Calculated properties

Ni3Hf8Ge in P422 by DFT-PBEsol (remark: doubtful) => near-Fermi-level density of states (DOS, window half-width ≈ 0.4 eV) 1.132 states/eV per atom
MoV3Ge8 in Immm by mBEEF (remark: doubtful: it includes the strain energy of another functional's geometry) => ΔHf -0.2 eV/atom
Ga3In3P2As4 in P1, Se substituting for As (site 3 of 4), 1 out of 8 by DFT-PBEsol => computed highest occupied to lowest unoccupied eigenvalue gap 0.000 eV
ordered Hf0.75Ti0.25S1.5Se0.5 in Cm, 2D sheet, number of layers: 1 by r²SCAN+D3(BJ) => ionisation energy 6.2 eV
Zr2AsN in P4/mmm by PET-OMat-S (machine-learned potential) (remark: without LO-TO splitting) => highest Γ-point phonon frequency 351 cm-1
In2AuSrGe in I4mm by DFT-PBEsol => near-Fermi-level density of states (DOS, window half-width ≈ 0.4 eV) 0.302 states/eV per atom
Cr2MgO4 in I41/amd, Ni substituting for Cr, 1 out of 8 by optB88-vdW (remark: doubtful: the moment doesn't fit the electron count, so bands are partly filled on this k-mesh) => total spin moment ms of the cell 1.472 Bohr magnetons, maximum atom-resolved spin moment 2.585 Bohr magnetons
BeMgSi2P4 in I-4, In substituting for Si (site 1 of 2), 1 out of 10 by DFT-PBEsol (remark: doubtful: the moment doesn't fit the electron count, so bands are partly filled on this k-mesh) => total spin moment ms of the cell 0.813 Bohr magnetons, maximum atom-resolved spin moment 0.046 Bohr magnetons
InScYN3(010) surface in Pmmn, t_film = 4.7 Å by hybrid DFT (HSE06) => ionisation energy 4.3 eV
ordered Cs2PbCl2I0.5Br1.5 in Amm2 by hybrid DFT (HSE06) => mean atomic volume 43 Å³/atom
Cd3ZnS2Te2 in Pmm2 by DFT (r2SCAN) => lattice parameter a 4.298 Å, unit cell dimension b 4.351 Å, c-axis lattice parameter 12.13 Å
SnMoTe4 in P-6m2, neutral H interstitial, 24-atom cell, from the pure elements by DFT (r2SCAN) (remark: doubtful: it includes the strain energy of another functional's geometry) => defect formation enthalpy ΔHf 0.7 eV
TaN in P-62m by r²SCAN+SOC => near-Fermi-level density of states (DOS, window half-width ≈ 0.4 eV) 0.103 states/eV per atom
AlGa2N2As in P3m1, Zn substituting for Al (3-fold site), 1 out of 6 by PET-MAD-S 1.6 (machine-learned potential) => substitution energy E_sub 1.0 eV
ordered Ga0.4Al0.6Sb in I-4m2 by HISS => computed band gap 1.7 eV
SiO2 in I-42d, Li substituting for Si, 25% Li by r²SCAN+SOC => total spin moment ms of the cell 3 Bohr magnetons, maximum atom-resolved spin moment 0.624 Bohr magnetons, largest single-atom μ_orb (magnitude) 0.003 Bohr magnetons